Cs3Pb2MgF9 [P-3m1, #164]
functional: r2SCAN meta-GGA
shortest Mg–F distance: 2.02 Å
shortest Pb–F distance: 2.40 Å
shortest Cs–F distance: 3.24 Å

ErNi2B2C [I4/mmm, #139]
functional: r2SCAN meta-GGA
shortest B–C distance: 1.49 Å
shortest Ni–B distance: 2.07 Å
shortest Er–C distance: 2.46 Å

TmFe4Al8 [I4/mmm, #139]
functional: r2SCAN meta-GGA
shortest Fe–Fe bond length: 2.49 Å
shortest Fe–Al distance: 2.51 Å
shortest Tm–Al distance: 2.96 Å

YMg7 [Fm-3m, #225]
functional: r2SCAN meta-GGA
shortest Mg–Mg bond length: 3.26 Å
shortest Y–Mg distance: 3.26 Å

Ca2PtSi3 [P6/mmm, #191]
functional: r2SCAN meta-GGA
shortest Si–Si bond length: 2.35 Å
shortest Pt–Si distance: 2.37 Å
shortest Ca–Pt distance: 3.18 Å
shortest Ca–Si distance: 3.18 Å

hydromagnesite (Mg5(CO3)4(OH)2·4H2O)
functional: r2SCAN+rVV10
shortest H–O distance: 0.96 Å
shortest C–O distance: 1.27 Å
shortest Mg–O distance: 2.02 Å

Heusler Ni2ZrGa [Fm-3m]
functional: r2SCAN meta-GGA
shortest Ni–Ga distance: 2.63 Å
shortest Ni–Zr distance: 2.63 Å

La4GeS3 [R-3m]
functional: r2SCAN+rVV10
shortest La–S distance: 2.94 Å
shortest La–Ge distance: 3.01 Å